First-principles data

formula & system & functional & remark & mean Born effective charge of Sr along a [e] & mean Born effective charge of Sr along b [e] & mean Born effective charge of Sr along c [e] & mean Born effective charge of Pb along a [e] & mean Born effective charge of Pb along b [e] & mean Born effective charge of Pb along c [e] \\
\hline
Sr-site-substituted SrTiO$_{3}$ in the perovskite structure (4 Pb per 8 f.u.) & one quasirandom cell at its zero-stress lattice parameters, P42mc space group, pseudocubic axes ordered a ≤ b ≤ c & PBEsol on r²SCAN+rVV10 geometries & not checked against measurements & 2.69 & 2.69 & 2.65 & 3.55 & 3.55 & 3.60 \\